DFT results

single Pb atom on freestanding pristine monolayer PtS₂ in the 1T phase (where it lands) was studied in r²SCAN+rVV10, where its atoms-in-molecules (AIM) charge on Pb equals 0.90 e and its d_min(Pb–S) equals 2.74 angstrom.